First-principles data

[rev-vdW-DF2//r²SCAN+rVV10] α-cristobalite SiO2(101) with 4.9 F per nm², reaction Si* + F* + H(Me2amd)(g) → Si(Me2amd)* + HF(g) (Me2amd = N,N'-dimethylacetamidinate) at a top Si atom (originally bonded to 3 O and 1 F), 1.63 nm² cell (remark: not checked against measurements): energy of reaction for ligand uptake = 0.72 eV
[RPBE//r²SCAN+rVV10] fluorinated α-Al₂O₃ (0001) surface with an F coverage of 10.2 nm⁻², reaction Al* + F* + Hhfac(g) → Al(hfac)* + HF(g) at a top Al atom (originally bonded to 3 F and 3 O), 1.37 nm² supercell with the surface rebuilt (remark: not checked against measurements; the starting site has a lower form; the surface has many rebuilt forms, and lower ones may exist): energy of reaction for ligand uptake = 0.11 eV
[rev-vdW-DF2//r²SCAN+rVV10] fluorinated anatase TiO₂(101) at an F density of 10.3 per nm², reaction TiCl3* + F* + HCl(g) → TiCl4* + HF(g) at a top Ti atom (originally bonded to 4 O and 2 F), cell area 1.16 nm² (remark: not checked against measurements; a state may be metastable): energy of reaction for ligand uptake = 0.28 eV
[r²SCAN+rVV10] fluorinated (010)-oriented beta-phase Ga₂O₃, fluorine areal density 11.6×10¹⁴ cm⁻², reaction Ga(hfac)* + F* + Hhfac(g) → Ga(hfac)2* + HF(g) at a top Ga atom (originally bonded to 3 F and 2 O), cell area 1.37 nm² (remark: not checked against measurements; a state may be metastable; the surface is metastable, as it has a lower form): energy of reaction for ligand uptake = 0.28 eV
[ωB97M-V//r²SCAN+rVV10] amorphous-phase AlF₃, reaction Al* + F* + SiI4(g) → AlI* + SiFI3(g) at a top Al atom (originally bonded to 5 F), cell area 1.39 nm² (remark: not checked against measurements; one site of one small amorphous model): energy of reaction for ligand uptake = -0.11 eV
[ωB97M-V//r²SCAN+rVV10] HfF4(100) with one added HfF4 unit, reaction Hf* + F* + Zn(C2H5)2(g) → Hf(C2H5)* + ZnF(C2H5)(g) at the added Hf atom (originally bonded to 6 F), 1.52 nm² cell (remark: not checked against measurements): energy of reaction for ligand uptake = 1.10 eV
[r²SCAN+rVV10] HfF₄ (100), reaction Hf(acac)2* + F* + Sn(acac)2(g) → Hf(acac)3* + SnF(acac)(g) at a top Hf atom (originally bonded to 6 F), cell area 1.52 nm² (remark: not checked against measurements; a state may be metastable): energy of reaction for ligand uptake = 0.31 eV
[HSE06-D3(BJ)//r²SCAN+rVV10] β-Si₃N₄(0001) surface terminated with 6.0 F and 6.0 NH per nm², reaction Si* + F* + Al(CH3)3(g) → Si(CH3)* + AlF(CH3)2(g) at a top Si atom (originally bonded to 3 N and 1 F), cell area 1.50 nm² (remark: not checked against measurements): energy of reaction for ligand uptake = -0.45 eV
[rev-vdW-DF2//r²SCAN+rVV10] 5-coordinated surface site of ScF₃ (100), reaction Sc(NMe2)* + F* + HNMe2(g) → Sc(NMe2)2* + HF(g) at a top Sc atom (originally bonded to 5 F), cell area 1.62 nm² (remark: not checked against measurements; a state may be metastable): energy of reaction for ligand uptake = 1.60 eV
[HSE06-D3(BJ)//r²SCAN+rVV10] YF₃ (010), reaction Y* + F* + SiCl4(g) → YCl* + SiFCl3(g) at a top Y atom (originally bonded to 8 F), cell area 1.66 nm² (remark: not checked against measurements): energy of reaction for ligand uptake = -0.43 eV
[RPBE//r²SCAN+rVV10] Ru(0001) with an adatom, reaction Ru(CO)3* + CO(g) → Ru(CO)4* at the added Ru atom (originally bonded to 3 Ru), cell area 1.57 nm² (remark: not checked against measurements; a state may be metastable; its electronic state is in doubt): energy of reaction for ligand uptake = -1.01 eV
[ωB97M-V//r²SCAN+rVV10] LaCl₃ (101̄0), reaction La* + Cl* + CH3COOH(g) → La(CH3COO)* + HCl(g) at a top La atom (originally bonded to 8 Cl), cell area 1.96 nm² (remark: not checked against measurements): energy of reaction for ligand uptake = -0.41 eV